Cd1 Se1 Si1 Te2, isolated sheet, 2L, parallel, top-layer Te over bottom-layer Si | rev-vdW-DF2 | lattice parameter along the a axis: 3.819 angstrom | avg. NN distance r_NN: 2.779 angstrom | distance between the outermost atomic planes: 17.26 angstrom | vertical separation of the two layer centers: 10.36 angstrom
Co1 O2, isolated sheet, bilayer, 180° twist, O on top of O | PBE+D3(BJ) | lattice parameter along the a axis: 2.806 angstrom | avg. NN distance r_NN: 1.871 angstrom | distance between the outermost atomic planes: 6.621 angstrom | vertical separation of the two layer centers: 4.745 angstrom